Computed values

r2SCAN run on wurtzite GaN (space group P63mc), O on N's site next to Zn on Ga's site, charge 0 finished: Bader charge of Ga (mean over 3 atoms 2.5 Å from the defect's centre) = 1.66 e, Bader charge of N (mean over 3 atoms 2.5 Å from the defect's centre) = -1.60 e, Bader charge of N (mean over 2 atoms 3.8 Å from the defect's centre) = -1.62 e, Bader charge of Ga (mean over 2 atoms 3.8 Å from the defect's centre) = 1.61 e, Bader charge of Ga (mean over 2 atoms 4.0 Å from the defect's centre) = 1.61 e, Bader charge of N (mean over 2 atoms 4.0 Å from the defect's centre) = -1.61 e
r2SCAN run on β-Ga2O3 (space group C2/m), C_O–V_O pair, charge 0, on the Ga site with 4 O at 1.84 to 1.87 Å, the O site with 3 Ga at 1.84 to 1.94 Å and the O site with 4 Ga at 1.87 to 2.07 Å, atom: Ga with 1 C at 1.92 Å and 4 O at 1.93 to 2.15 Å, 1.9 Å from the defect finished: Bader charge of Ga (ground state) = 1.71 e, change in the Bader charge of Ga (from the perfect crystal) = -0.29 e